Hf$_{2}$WCo$_{3}$AlGe$_{2}$ [Pm, no. 6] by PBEsol -> average of the 15 shortest interatomic distances from the Hf site 2.929 Å